First-principles data

Compound, Symmetry, System, Theory, Remark, Result
ferroelectric orthorhombic HfO2, -, "F on the O site neighboring F on the O site, charge +1, spin 1/2, on the O site with 3 Hf at a mean 2.10 Å and the O site with 3 Hf at a mean 2.10 Å, about C1 symmetry, nucleus: Hf with 7 O at 2.07 to 2.25 Å, 3.18 Å from the atom with the most spin", PBEsol on HSE06 geometries, this charge is never the stable one; the electron may be partly the host's own, net spin on the atom (in its Voronoi cell) 0.197 electrons
AlAs (F-43m) with Mg on 3.12% of the Al sites (6.8×10²⁰ cm⁻³), -, "periodic array of neutral dopants, at the undoped r2SCAN lattice, no spin-orbit coupling", HSE06 on r²SCAN geometries, this method missed its lab check, computed change in the band gap (undoped host with as many holes in jellium) 0.004 eV; optical effective mass (undoped host with as many holes in jellium) 0.529 m_e; unscreened plasma energy (undoped host with as many holes in jellium) 1.33 eV
"SiC (polytype 4H, P63mc) with 7.6×10²⁰ cm⁻³ of Pb impurities at 1.56% occupancy of the C sublattice", -, "r2SCAN cell dimensions of the dopant-free crystal, periodic neutral dopants, h site 4-fold coordinated by Si, local point group 3m, spin-orbit effects excluded", HSE06 on r²SCAN geometries, "not checked against measurements; another form is close in energy, and other methods may prefer it", shift on doping of the lowest level into which the conduction band edge splits -0.212 eV; spectral weight of the lowest level into which the conduction band edge splits 25 %; shift on doping of the second-lowest level into which the conduction band edge splits 0.033 eV; spectral weight of the second-lowest level into which the conduction band edge splits 71 %
Re on Ta's site in amorphous Cu50Ta50, -, mean over sites, RPBE on r²SCAN geometries, not checked against measurements; a learned potential made the glass; only 2 sites gave a value, substitution energy (against bulk Re and bulk Ta) -0.11 eV
"Si(100)-(2×1), with one H on each dimer atom", -, "those unreacted Si-H bonds that were held in place (4 per cell) around the step Si-H* + Hf(OMe)4 → Si-Hf(OMe)3* + MeOH, 1.2 nm² cell", finite-field PBEsol, not checked against measurements; each bond is taken as a local mode, "summed infrared intensity of their stretches (before the step, field normal to the surface) 55 km/mol"
amorphous GaZnO_x (Ga/Zn = 1/2), -, "Zn atom (bonded to 4 O at 1.90 to 2.00 Å), undefected host, quenched structure no. 3", r²SCAN with semicore states, such values missed their lab check; a learned potential made the glass, quadrupole coupling C_Q of ⁶⁷Zn 19.5 MHz
parallel bilayer of CdI2-type ZnCl2 on PtS2 in AbC CaB stacking, -, "atomic planes listed from the bottom, A/B/C for anions, layers strained to share one in-plane unit cell", rev-vdW-DF2, not checked against measurements, energy relative to AbC AbC stacking 59.39 meV per unit cell; interlayer spacing between the facing atomic planes 3.648 Å; electrostatic potential step (vacuum above minus below) 81.4 mV
gas-phase reaction Si(CH3)2(N(CH3)2)2 + SiCl(OSiH3)3 → SiCl(CH3)2(N(CH3)2) + Si(OSiH3)3(N(CH3)2), -, second reactant: a molecular model of a chloride; surface modeled: silica, transition-state theory with Eckart tunneling on ωB97M-V//ωB97X-D3(BJ), "not checked against measurements; part of the path wasn't followed, so the barrier may be higher", "log10 of the rate constant in cm³ molecule⁻¹ s⁻¹ (100 °C, high-pressure limit) -30.5; log10 of the rate constant in cm³ molecule⁻¹ s⁻¹ (200 °C, high-pressure limit) -27.9; log10 of the rate constant in cm³ molecule⁻¹ s⁻¹ (300 °C, high-pressure limit) -26.0; log10 of the rate constant in cm³ molecule⁻¹ s⁻¹ (400 °C, high-pressure limit) -24.7"
diffusion of nitrogen in bulk ruthenium, -, -, RPBE, the same calculation in r2SCAN missed its lab check, migration barrier of the interstitial N 0.88 eV
InGaZnO4, P2/m, "Mg on the Zn site neighboring Zn on the Ga site, no cation disorder, net spin moment per supercell 1 μB in charge state 0 and 0 μB in charge state -1", r²SCAN + one-dimensional multiphonon theory with HSE06 coupling, "from an extrapolated curve; near or past the s-wave limit, so it only shows fast capture; such values missed their lab check badly, and real capture can be far faster", direct multiphonon capture cross-section at 300 K (hole capture at charge -1) 3.1e-14 cm²
rutile TiO2, -, "Ru on the Ti site, μ_tot(q = +1) = 3 μB, μ_tot(q = 0) = 2 μB, q = +1 in a metastable atomic configuration", DD-r²SCAN, "depends on the cell's size; such barriers missed their lab check, and real ones can be far lower", Marcus capture barrier (electron capture at charge +1) 0.26 eV
Y-doped polar orthorhombic HfO2 (Pca2₁) with Y on 12.5% of cation sites and charge-compensating vacancies on 3.12% of O sites, -, "lattice-matched to the polar phase's (001) plane under -2% biaxial strain, own minimum-energy orientation, cation disorder from a single Hf28Y4O62 SQS", DFT (LDA), not checked against measurements, energy relative to the polar Pca21 film -24.9 meV per formula unit